DFT results

MACE-MPA-0 (machine-learned potential) predicts that rhombohedral AlCa4Ga2 (R-3m, No. 166) has a bulk modulus of 28 GPa.
r2SCAN+D3(BJ)+SOC gives zirconium incorporated on the uranium sublattice (Zr_U) in hexagonal B3ReU (P63/mmc, No. 194) (1-in-12 replacement) (remark: doubtful: it includes the strain energy of another functional's geometry) a substitution energy of -0.02 eV.
DFT (LDA) gives orthorhombic Au4BiK8P2Sb (Imm2, No. 44) (remark: doubtful: it includes the strain energy of another functional's geometry) a formation energy of -0.42 eV/atom.
DFT-r2SCAN gives B substituting for Al in CuAl2O4 (Fd-3m) (1 in 16) a density of states within about 0.4 eV of the Fermi level of 0.142 states/eV per atom, a spin polarisation near the Fermi level of -92.62 %, a net spin moment of the cell of 8 μB and a largest spin moment on one atom of 0.706 μB.